DFT results

Task: estimate the r2SCAN on HSE06 geometries result for the (O_N–Li_Ga) defect complex in alpha-gallium nitride (charge 0, spin 1/2, about Cs symmetry, nucleus: Li with 2 N at 1.94 Å and 1 O at 2.01 Å, part of the defect, 2.43 Å from the atom with the most spin).
Answer: isotropic HFCC of ⁷Li -7.48 MHz, anisotropic ⁷Li hyperfine constant b (A∥ = a + 2b) 2.16 MHz, ⁷Li quadrupole coupling constant (QCC) -0.34 MHz and Voronoi atomic spin population ρ 0.018 electrons

Q: What does r2SCAN on HSE06 geometries give for the (Sc_Mg–Li_Mg) defect complex in B1 magnesium oxide (charge +1, spin 1/2, about Cs symmetry, nucleus: Li with 6 O at 1.95 to 2.32 Å, part of the defect, 2.32 Å from the atom with the most spin) (remark: HSE06, which gave the structure, may spread the hole too far)?
A: The isotropic HFCC of ⁷Li is -3.44 MHz, the anisotropic ⁷Li hyperfine constant b (A∥ = a + 2b) is 1.03 MHz, the ⁷Li quadrupole coupling constant (QCC) is -0.06 MHz and the Voronoi atomic spin population ρ is -0.001 electrons.